First-principles data

Task: estimate the r2SCAN on HSE06 geometries result for the Mg–O complex (Mg_C–O_C) in cubic diamond (carbon) (charge +1, spin 3/2, about Cs symmetry, nucleus: C with 4 C at 1.52 to 1.55 Å, 4.74 Å from the atom with the most spin, mean of 4 alike) (remark: the ground state is unsure; in a test radical the isotropic part was over 25% off the all-electron value).
Answer: ¹³C isotropic hyperfine parameter a_iso 8.95 MHz and b(¹³C) (where A∥ = a + 2b) 1.82 MHz